- fluorite-type NiSi₂, +1.5% (111) biaxial strain: PBE density of states at the Fermi level 0.310 states/eV per atom, average band velocity magnitude at EF 6.761 10⁵ m/s, E_strained − E_unstrained 4.288 meV atom⁻¹, direction-averaged in-plane stress σip (positive for tension) 3.529 GPa
- trigonal SnReS₂Se₂ (space group P3m1, No. 156), uniaxial [112̄0] strain of -1%: PBE+D3(BJ) density of states at the Fermi level 0.482 states/eV per atom, E_strained − E_unstrained 0.177 meV atom⁻¹, uniaxial stress (tension positive) -0.539 GPa
- hexagonal NbWC₂ (space group P6̄m2, No. 187): PBE (remark: doubtful) density of states at the Fermi level 0.378 states/eV per atom, average band velocity magnitude at EF 6.855 10⁵ m/s
- MnP-type NiSi (space group Pnma, No. 62): PBE density of states at the Fermi level 0.262 states/eV per atom
- hexagonal CdSiN₂ (space group P6̄m2, No. 187): LDA density of states at the Fermi level 0.391 states/eV per atom, average band velocity magnitude at EF 4.479 10⁵ m/s
- hexagonal RhCo (space group P6̄m2, No. 187): rVV10 density of states at the Fermi level 1.121 states/eV per atom, average band velocity magnitude at EF 3.572 10⁵ m/s, spin polarisation of the electronic states near the Fermi level -24.48 %, largest local magnetic moment (spin contribution) 1.924 Bohr magnetons
- trigonal ordered Ta₀.₅Nb₀.₅C (space group P3m1, No. 156), same cell size and shape as TaNbN₂: r2SCAN density of states at the Fermi level 0.603 states/eV per atom, average band velocity magnitude at EF 4.341 10⁵ m/s
- HfN (space group P63/mmc), +1% biaxial strain in the (0001) plane: PW91 density of states at the Fermi level 0.269 states/eV per atom